DFT results

Q: What does r2SCAN meta-GGA give for a (100) slab of cubic Lu6Mn23 (Fm-3m, cubic)?
A: The E_surf is 1.62 J/m².

Q: What does r2SCAN+rVV10 give for the (10-1) surface of SrPdPtAs2 (P21/c)?
A: The E_surf is 0.92 J/m².

Task: estimate the r2SCAN meta-GGA result for a (210) slab of cubic V6RhCu (Pm-3, cubic).
Answer: E_surf 2.87 J/m²

Task: estimate the r2SCAN meta-GGA result for the (10-12) surface of MoRu3 (P-6m2).
Answer: E_surf 2.98 J/m²

Q: What does r2SCAN meta-GGA give for a (211) slab of CsCl-type CsAu?
A: The E_surf is 0.19 J/m².

Q: What does r2SCAN meta-GGA give for a (111) slab of orthorhombic NbWMo (Fmm2, orthorhombic)?
A: The E_surf is 3.22 J/m².

Q: What does r2SCAN meta-GGA give for a (510) slab of monoclinic NbMo4 (C2/m, monoclinic)?
A: The E_surf is 2.92 J/m².

Task: estimate the r2SCAN meta-GGA result for a (100) slab of tetragonal ordered Sn0.5Si0.5O2 (I-4, tetragonal).
Answer: E_surf 0.82 J/m²